Calculated properties

formula & symmetry & case & functional & remark & result & lab value \\
\hline
Na2CoGaO4 & C2/m & +2.4% uniaxial strain along [010], other dimensions held & PET-OMat-S+D3(BJ) (machine-learned potential) & - & min. optical phonon freq. at Γ (imag. as negative) 171.3 1/cm & - \\
MoAg & Cmmm & +1.6% biaxial strain in the (001) plane, other dimensions held & PET-OMat-S (machine-learned potential) & - & energy relative to the unstrained structure 9.808 meV per atom; ⟨σ∥⟩ (tension positive) 5.738 GPa & - \\
silver copper chloride (Ag3CuCl4) & R-3m & - & GFN1-xTB (tight binding) & - & min. optical phonon freq. at Γ (imag. as negative) 45.02 1/cm & - \\
NaAuC2N2 & R-3 & pressure: 10 GPa & r2SCAN+rVV10 & - & calculated band gap Eg 0.3 eV & - \\
SiO2 & P1 & -0.5% (001) biaxial strain & LDA & - & calculated band gap Eg 6.8 eV & unstrained SiO2 (phase not stated): band gap = 9.0 eV (300 K) \\
Al2SeS & - & 2D sheet & HSE06@PBE & - & calculated band gap Eg 2.8 eV & - \\
hafnium zirconium titanium nitride (Hf2ZrTi2N5) & Imm2 & +2% (001) biaxial strain & vdW-DF-cx & - & density of electronic states g(E) within roughly 0.2 eV on either side of the Fermi level 0.374 states/eV per atom; energy relative to the unstrained structure 13.90 meV per atom; ⟨σ∥⟩ (tension positive) 9.888 GPa & - \\
Mg-Co compound MgCo2 & P6_3/mmc & non-spin-polarized & LDA & - & total energy with respect to the ferromagnetically initialised solution 14.87 meV per Co atom & - \\
TaNbN2 & P-6m2 & on the lattice of TaNbC2 & LDA & doubtful & density of electronic states g(E) within roughly 0.2 eV on either side of the Fermi level 0.101 states/eV per atom & - \\
tungsten germanide (WGe2) & I4/mmm & - & r²SCAN & - & density of electronic states g(E) within roughly 0.2 eV on either side of the Fermi level 0.203 states/eV per atom; mean Fermi velocity ⟨vF⟩ 4.722 10⁵ m/s & - \\
titanium niobium nitride (Ti2NbN3) & Immm & +2.25% equibiaxial strain in (001), other strain components zero & PBEsol & - & density of electronic states g(E) within roughly 0.2 eV on either side of the Fermi level 0.432 states/eV per atom; energy relative to the unstrained structure 19.94 meV per atom; ⟨σ∥⟩ (tension positive) 14.84 GPa & - \\
hafnium ruthenium iridium oxide (HfRu2IrO8) & C2/m & - & PET-OMat-S (machine-learned potential) & - & min. optical phonon freq. at Γ (imag. as negative) 76.24 1/cm & - \\